tetragonal Te2 V3 (space group #139)
functional: r2SCAN+rVV10, for the best-conducting or the mean polarisation
remark: above a zero of ε1 at 0.46 eV that is too damped to count
energy of the lowest plasmon for the best-conducting or the mean polarisation: 18.98 eV

orthorhombic Hf1 I1 Se1 (space group #59)
functional: r2SCAN, for the best-conducting or the mean polarisation
energy of the lowest plasmon for the best-conducting or the mean polarisation: 1.97 eV

monoclinic Hg2 Sr5 (space group #15), wavelength: 555, thickness: 200
functional: PBEsol, for the best-conducting or the mean polarisation
energy of the lowest plasmon for the best-conducting or the mean polarisation: 4.09 eV

tetragonal Bi1 Sb1 Th1 (space group #129)
functional: r2SCAN, for the best-conducting or the mean polarisation
remark: above a zero of ε1 at 1.65 eV that is too damped to count
energy of the lowest plasmon for the best-conducting or the mean polarisation: 15.24 eV

cubic Ge1 In1 Pt1 (space group #216)
functional: r2SCAN, for the best-conducting or the mean polarisation
remark: above a zero of ε1 at 2.26 eV that is too damped to count
energy of the lowest plasmon for the best-conducting or the mean polarisation: 13.99 eV

monoclinic Au2 S2 Te1 (space group #12)
functional: r2SCAN+rVV10, for the best-conducting or the mean polarisation
remark: above a zero of ε1 at 1.58 eV that is too damped to count
energy of the lowest plasmon for the best-conducting or the mean polarisation: 15.61 eV

tetragonal Mo1 Sc2 (space group #129), wavelength: 633, thickness: 10
functional: PBEsol, for the best-conducting or the mean polarisation
energy of the lowest plasmon for the best-conducting or the mean polarisation: 11.40 eV

PrThPd6 (space group P4/mmm)
functional: r2SCAN, for the best-conducting or the mean polarisation
energy of the lowest plasmon for the best-conducting or the mean polarisation: 0.93 eV

tetragonal Mn1 Zn5 Zr6 (space group #123), wavelength: 555, thickness: 200
functional: r2SCAN, for the best-conducting or the mean polarisation
remark: above a zero of ε1 at 0.48 eV that is too damped to count
energy of the lowest plasmon for the best-conducting or the mean polarisation: 15.22 eV

hexagonal Hg1 N2 Ti3 (space group #194)
functional: r2SCAN, for the best-conducting or the mean polarisation
remark: above a zero of ε1 at 0.22 eV that is too damped to count
energy of the lowest plasmon for the best-conducting or the mean polarisation: 12.76 eV

orthorhombic Ge7 Y3 (space group #65)
functional: r2SCAN, for the best-conducting or the mean polarisation
energy of the lowest plasmon for the best-conducting or the mean polarisation: 16.01 eV

B2 TiCo
functional: r2SCAN, for the best-conducting or the mean polarisation
remark: above a zero of ε1 at 1.08 eV that is too damped to count
energy of the lowest plasmon for the best-conducting or the mean polarisation: 8.72 eV

cubic Cl3 La3 S1 (space group #214)
functional: r2SCAN, for the best-conducting or the mean polarisation
remark: above a zero of ε1 at 2.40 eV that is too damped to count
energy of the lowest plasmon for the best-conducting or the mean polarisation: 11.15 eV

orthorhombic Mg4 Pd1 Sr1 (space group #51)
functional: r2SCAN, for the best-conducting or the mean polarisation
energy of the lowest plasmon for the best-conducting or the mean polarisation: 9.49 eV

tetragonal Nb5 Sb4 (space group #87)
functional: r2SCAN+rVV10, for the best-conducting or the mean polarisation
remark: above a zero of ε1 at 0.40 eV that is too damped to count
energy of the lowest plasmon for the best-conducting or the mean polarisation: 18.75 eV

monoclinic Co1 Se8 Ti4 (space group #12), wavelength: 633, thickness: 10
functional: r2SCAN, for the best-conducting or the mean polarisation
remark: above a zero of ε1 at 0.44 eV that is too damped to count
energy of the lowest plasmon for the best-conducting or the mean polarisation: 19.99 eV

Sc3Sb2Se (space group C2/m)
functional: r2SCAN, for the best-conducting or the mean polarisation
remark: above a zero of ε1 at 0.92 eV that is too damped to count
energy of the lowest plasmon for the best-conducting or the mean polarisation: 16.33 eV

C15b Laves phase CaMgNi4
functional: r2SCAN, for the best-conducting or the mean polarisation
remark: above a zero of ε1 at 4.28 eV that is too damped to count
energy of the lowest plasmon for the best-conducting or the mean polarisation: 8.76 eV

trigonal Pd2 Se3 Sn1 (space group #164)
functional: r2SCAN+rVV10, for the best-conducting or the mean polarisation
remark: above a zero of ε1 at 1.45 eV that is too damped to count
energy of the lowest plasmon for the best-conducting or the mean polarisation: 18.45 eV

cubic Br6 Cs2 Hg1 Sb1 (space group #225), wavelength: 633, thickness: 10
functional: r2SCAN+rVV10, for the best-conducting or the mean polarisation
energy of the lowest plasmon for the best-conducting or the mean polarisation: 0.98 eV
photon energy at which transitions between bands give an ε2 of 1 for the best-conducting or the mean polarisation: 1.09 eV

hexagonal Co2 Ga3 Th1 (space group #191)
functional: r2SCAN, for the best-conducting or the mean polarisation
remark: above a zero of ε1 at 2.25 eV that is too damped to count
energy of the lowest plasmon for the best-conducting or the mean polarisation: 14.99 eV

trigonal Hg1 Sb2 (space group #164)
functional: r2SCAN+rVV10, for the best-conducting or the mean polarisation
remark: above a zero of ε1 at 1.04 eV that is too damped to count
energy of the lowest plasmon for the best-conducting or the mean polarisation: 14.53 eV

V7W (space group Im-3m)
functional: r2SCAN, for the best-conducting or the mean polarisation
remark: above a zero of ε1 at 1.57 eV that is too damped to count
energy of the lowest plasmon for the best-conducting or the mean polarisation: 10.66 eV

hexagonal In1 Ni3 (space group #194)
functional: r2SCAN, for the best-conducting or the mean polarisation
remark: above a zero of ε1 at 3.34 eV that is too damped to count
energy of the lowest plasmon for the best-conducting or the mean polarisation: 13.23 eV